Simulation summary

SiO2-covered Si(001) (model #3), Si vacancy (charge -2; 3.4 Å into the Si from the interface; nearest its centre are Si at 0.8 Å, Si at 2.1 Å and Si at 2.2 Å) in a stack
functional: PBEsol on HSE06 geometries
remark: atoms' shifts narrowly missed their lab check; one small model of the interface
initial-state Si 2p binding-energy shift caused by the defect (one atom 3.7 Å from the defect's centre, the 4th highest in value of 4 sorts there): -1.09 eV
initial-state Si 2p binding-energy shift caused by the defect, mean over 2 atoms 3.7 Å from the defect's centre, the 3rd highest in value of 4 sorts there: -0.55 eV
defect-induced chemical shift of the silicon 2p binding energy (initial state, one atom, 2nd highest value among 4 environments at 3.7 Å from the defect centre): -0.46 eV
defect-induced Si 2p core-level binding energy shift (initial-state approximation, single atom at 3.7 Å from the defect centre, highest-valued of 4 groups there): -0.36 eV
defect-induced chemical shift of the silicon 2p binding energy (initial state, one atom, 3rd highest value among 3 environments at 3.8 Å from the defect centre): -0.79 eV
defect-induced chemical shift of the silicon 2p binding energy (initial state, one atom, 2nd highest value among 3 environments at 3.8 Å from the defect centre): -0.64 eV